Computed values

Formula  Symmetry  Functional  Highest V on-site moment magnitude within atom-centered spheres [μB]  Highest Mo on-site moment magnitude within atom-centered spheres [μB]
tetragonal V2MoO6  P42/mnm, no. 136  hybrid DFT (HSE06)  1.14  0.78